ωB97M(2) with measured sublimation enthalpies predicts that the overall ALD reaction MoCl<sub>4</sub>(g) + 4 SiH(CH<sub>3</sub>)<sub>3</sub>(g) → Mo(s) + 4 SiCl(CH<sub>3</sub>)<sub>3</sub>(g) + 2 H<sub>2</sub>(g) (remark: the same calculation in ωB97M-V missed its lab check) has a ΔH(298 K) of reaction of -4.51 eV.

ωB97M-V with measured sublimation enthalpies gives Ru(PF₃)₅(g) + 5 (CH₃)₂NNH₂(g) → Ru(s) + 10 HCN(g) + 5 PH₃(g) + 15 HF(g) (remark: this method missed its lab check) a ΔH(298 K) of reaction of 20.62 eV.